Calculated properties

## Ru_Al at the Al3Sc(111)//Ti(0001) CSL interface, one solute atom per 0.87 nm², matched at 1:4 surface cells, rotated by 0°, Ti strained by -1.6% and -1.6%
PBEsol results
remark: the same calculation in r2SCAN missed its lab check; an idealized interface, with no sites tried inside the Ti; the conductor would break within itself first
effect of solute on work of separation, per solute atom, Rice-Wang (positive = cohesion-enhancing, negative = embrittling), Al3Sc-side fracture surface carrying the solute: 0.17 eV

## Pca2_1 Hf0.5Zr0.5O2 (110) slab in vacuum (8 cation layers), polar axis c, Hf and Zr in alternate planes, with 1 × (O added as a peroxide) on each face per 37 Å² cell
r2SCAN+rVV10 results
remark: not checked against measurements
surface stress component parallel to the 5.06 Å lattice vector (positive = tensile): -2.37 N/m
surface stress ⊥ 5.06 Å cell edge (+ tensile, − compressive): 2.81 N/m
abs. shear surface stress (along the 5.06 Å cell axis): 0.01 N/m

## 3C-SiC (space group F-43m) doped with 1.5×10²¹ cm⁻³ Tl occupying 3.12% of the C sites, periodic array of neutral dopants, at the undoped r2SCAN lattice, no spin-orbit coupling
HSE06 on r2SCAN geometries results
remark: not checked against measurements
computed mean energy of the second-lowest majority-spin Tl p level in the gap (above the valence band edge): 1.89 eV
computed bottom of the second-lowest majority-spin Tl p level in the gap (above the valence band edge): 1.89 eV
computed top of the second-lowest majority-spin Tl p level in the gap (above the valence band edge): 1.89 eV
filling of the second-lowest majority-spin Tl p level in the gap: 100 %
share on Tl of the second-lowest majority-spin Tl p level in the gap: 30 %

## OH/H-terminated Ge(100)-(2×1) (one of each per dimer, all OH on the same side of the dimer row), Sn atom (in C6H18N3Sn; bonded to 3 N, and to O of the surface) of the adsorbed product of the step O-H* + Sn(NMe2)4 → O-Sn(NMe2)3* + HNMe2, coverage 0.78 per nm²
HSE06 ΔSCF on r2SCAN+rVV10 geometries results
remark: not checked against measurements; the product may have lower forms; less sure, as electrons probably drifted into a level that the hole pulls down
Sn 3d5/2 core-level shift vs. Sn bonded to 4 N in gas-phase tetrakis(dimethylamido)tin: -0.28 eV

## cyclo[CCHCHCHCH] on Si/Ti-terminated (131)-oriented TiSi2 (C54 structure type, axes chosen so that a < b < c)
rev-vdW-DF2 results
net QTAIM charge on the adsorbate: -1.17 e
work-function difference between the surface with and without the adsorbate, one adsorbate per 1.11 nm²: -0.13 eV
highest-frequency harmonic mode of the adsorbate: 3140 cm⁻¹

## ZrSiO4 (space group I41/amd), interstitial Pd
HSE06 results
remark: a lower state may be missing; this method missed its lab check on levels
zero-phonon line (ZPL) for hole capture at q = 0: 3.50 eV
structural relaxation energy after a defect of charge 0 captures a hole: 1.17 eV
⟨ħω⟩ (h⁺ capture, initial q = 0): 68 meV
Huang–Rhys factor (lower bound) for hole capture in the 0 charge state: 17.3
classical energy barrier for hole capture by multiphonon emission at charge 0: 1.16 eV
luminescence band maximum for radiative capture of a hole by the defect with charge 0: 2.33 eV

## SiO2 layer on the (111) surface of silicon, Si atom (bonded to 3 O at 1.62 to 1.64 Å and 1 Si at 2.45 Å; 1.3 Å from the defect's centre; 6.1 Å into the amorphous SiO2 from the other interface) at an O vacancy (charge 0; 5.6 Å into the amorphous SiO2 from the interface) in a stack
r2SCAN ΔSCF on HSE06 geometries results
remark: atoms' shifts narrowly missed their lab check; one small model of the interface; the frozen core made Si's shifts 12% too large in test molecules; includes this model's interface dipole
ΔEB(Si 2p) referenced to the mean EB inside the Si without the defect: 3.05 eV

## cluster of 3 Nb atoms on the bare monoclinic HfO2(-111) surface, lowest form found, unreacted with the surface
rev-vdW-DF2 results
remark: the same calculation in r2SCAN+rVV10 missed its lab check; the program warned about an electronic state
Eb/n relative to isolated gas-phase atoms (positive = bound): 5.10 eV

## sinoite (Si2N2O), pair made of an aluminum dopant on a silicon site and a nitrogen antisite on the oxygen site, charge 0, spin 1, about C1 symmetry, nucleus: N with 3 Si at 1.69 to 1.74 Å, 2.74 Å from the atom with the most spin
r2SCAN on HSE06 geometries results
remark: in a test radical the isotropic part was over 25% off the all-electron value
isotropic ¹⁴N hfcc: 1.33 MHz
axial part b of the ¹⁴N hyperfine interaction (A∥ = a_iso + 2b): 1.72 MHz

## Zr–O bond cleavage in ZrF3-OZr(OH)3 (a cluster model of ZrO2) by H3PO4 in aqueous solution, 3 further explicit waters, etchant at 1 mol/L, an alternative to the lowest path found, a path on which the metal first binds the new group
PBE0-D3(BJ)/SMD//B3LYP-D4 results
remark: this method missed its lab check; the metal has fewer neighbors than in many solids, so may react far more easily than its film; the metal may hold too few waters; ωB97M-V's barriers on metals are below measured ones; forms with a further bridge, which can be much lower, were left out
activation free energy at 25 °C (largest rise from the reactants or any earlier minimum): 38.3 kJ/mol

## Al3Ni2 (space group P-3m1), neutral aluminum vacancy
r²SCAN results
remark: not checked against measurements
E_form vs. elemental bulk Al: 3.22 eV

## gaseous Te(vinyl)2, name: divinyltellurium
binary-encounter-Bethe (BEB) theory on G0W0 levels//ωB97X-D3(BJ) results
remark: this method missed its lab check
total electron ionization (EI) cross-section maximum: 16.2 Å²

## Ru (space group P63/mmc), cleavage through a sheet of Ni on Ru sites in the (0001) plane, 3.95 Ni per nm² or 1 per 4 primitive cells of the plane, neutral cell, cut between atomic planes 2.13 Å apart
r²SCAN results
remark: this method missed its lab check
E_seg per Ni atom (bulk → relaxed cleavage surface, negative values weaken cohesion): -0.53 eV
relative change in relaxed cleavage energy compared with the pristine crystal: -5.9 %

## reaction H2O + Zr(OH)3(OZrF2(OH)) → ZrF2(OH)2 + Zr(OH)4 in aqueous solution, undissociated molecules at 1 mol/L in pure water, no explicit solvent
PBE0-D3(BJ)/SMD//B3LYP-D4 results
remark: checked against only a few measurements
reaction Gibbs energy ΔrG at 25 °C: 6.5 kJ/mol

## bixbyite In2O3 (space group Ia-3), Sn on In's site next to Zn on In's site, charge +1, spin 1/2, on the In site with 6 O at a mean 2.19 Å and the In site with 6 O at a mean 2.19 Å, about C1 symmetry, nucleus: Zn with 4 O at 2.01 to 2.15 Å, part of the defect, 2.63 Å from the atom with the most spin
HSE06 results
remark: a lower, rearranged state exists; the isotropic part lacks core polarization
isotropic part of the zinc-67 hyperfine coupling: -18.8 MHz
Zn-67 anisotropic HFCC A_dip (A∥ = A_iso + 2A_dip): 1.24 MHz

## I atom on Si-terminated IrSi(011) with axes b < a < c and an existing I coverage of 8.3 nm⁻², 1.57 nm² cell
RPBE//rev-vdW-DF2 results
remark: the same calculation in rev-vdW-DF2 missed its lab check on clean surfaces; the layer rearranges into a higher form than its reference, and a lower one may exist
E_ads (negative if bound): -0.26 eV
adsorption energy relative to that on the clean surface (positive = destabilized): 1.89 eV

## zinc-blende GaAs, pair made of a boron dopant on a gallium site and a copper dopant on a gallium site, charge -2, Cs symmetry
HSE06 at r2SCAN's lattice results
mean B–As distance over 4 neighbors of the defect B atom in a 64-site cell with one k-point: 2.167 Å

## amorphous Ga2O3, O atom (neighbours Ga at 1.86 Å (which has 4 O), Ga at 1.88 Å (5 O), Ga at 1.95 Å (5 O)), defect-free, quenched sample 6
r²SCAN results
remark: not checked against measurements; a learned potential made the glass
initial-state chemical shift of the O 1s binding energy from its mean in the defect-free film: 0.32 eV

## a-Ta60C15N25, melt-quenched, atoms at rest
PBEsol + Kubo-Greenwood results
remark: the same calculation in r2SCAN missed its lab check on glasses; a learned potential made the glass
residual electrical resistivity: 215 uOhm cm

## amorphous InGaZnO4 generated with a cooling rate of 3 K/ps, O atom (bonded to 1 In, 1 Ga and 1 Zn; 2.83 Å from the defect) at an O vacancy with one H 2.2 Å away (charge -1; as H on metal; the missing O was bonded to 2 Ga and 1 Zn; the metals nearest to the vacant site are Ga at 1.6 Å, Ga at 1.6 Å, Zn at 2.1 Å, Ga at 3.2 Å and Zn at 3.4 Å)
LAK on r2SCAN geometries results
remark: such values missed their lab check; a learned potential made the glass; metals trap two of the electrons, and in HSE06 such forms are almost never as stable as charge +1
¹⁷O C_Q: -4.63 MHz

## (0001)-oriented wurtzite AlN between shorted (111)-oriented platinum electrodes, 8 cation planes thick, fcc Pt strained to fit the film, single domain, with 1/3 O added for each outermost cation at its top interface, polarized away from the top interface, at the interface that the polarization points away from
r2SCAN+rVV10 results
remark: not checked against measurements; an electrode reconstructed; an interface reacted
distance between the film's outermost cation plane and the first electrode plane: 2.98 Å
buckling of the interfacial electrode plane: 0.93 Å
electrode Bader charge (half nearest the interface): 3.63 e/nm²
mean Bader charge on the outermost nitrogen atoms of the film: -1.59 e
mean Bader charge on the outermost oxygen atoms of the film: -1.68 e
greatest out-of-plane protrusion of the film's N atoms past its interfacial cation layer: 3.93 Å

## reactant complex of the gas-phase reaction Ti(N(CH3)2)4 + SiH3NHSiH3 → Ti(N(SiH3)2)(N(CH3)2)3 + HN(CH3)2, singlet; second reactant: a molecular model of an imide bridge; surface modeled: silicon nitride
ωB97X-D3(BJ) results
S − ΣS(free reactants) at 298 K, 1 bar: -162.5 J/(mol K)
Hirshfeld charge of the first reactant fragment: 0.09 e

## isolated Si adatom on an unsupported MoSi2N4 monolayer
dielectric-dependent range-separated hybrid r2SCAN results
remark: such values missed their lab check
(+1/0) charge transition level above the VBM: 0.93 eV
(+1/0) charge transition level below the CBM: 1.91 eV
CTL (+1/0) w.r.t. vacuum: -5.09 eV
(0/−1) charge transition level above the VBM: 2.62 eV
(0/−1) charge transition level below the CBM: 0.23 eV
CTL (0/-1) w.r.t. vacuum: -3.40 eV

## W (space group Im-3m), solute In on the (110) surface, unreconstructed, with the step along [1-11], on the vicinal (5 4 -1) surface with terraces 11.6 Å wide, one In per 8.2 Å of step, with In attached to the step as an adatom
PBEsol results
remark: converged only to about 0.04 eV
WF shift vs. the pristine surface: -0.03 eV